Calculated properties

compound, symmetry, case, functional, remark, hole effective mass (harmonic mean over directions) [mₑ]
monoclinic C10H8N2, P2_1/c, "[001] axis strained by +3%, remaining dimensions unchanged", r2SCAN+D3(BJ), doubtful, 3.754
orthorhombic YSc3In2N6, Amm2, (001) in-plane biaxial strain of -2.4%, vdW-DF-cx, doubtful, 0.639
tetragonal RbCO, I4/mmm, -, r2SCAN+rVV10, doubtful, 2.588
LaFBr2, R3m, -, SCAN+rVV10, -, 0.928